Simulation summary

Within r2SCAN-L, ZnScY2 (No. 99) (remark: doubtful: it includes the strain energy of another functional's geometry) is found to have an E_form of -0.2 eV per atom.
Within DFT-r2SCAN, InScO (No. 166) is found to have an E_form of -2.2 eV per atom.
Within BEEF-vdW, Ag4Sr4Te3SBr4 (No. 107) (remark: doubtful: it includes the strain energy of another functional's geometry) is found to have an E_form of -1.3 eV per atom.
Mg2AgPd3Zn2 (Fmmm) was studied in SG4, where its E_form equals -0.5 eV per atom.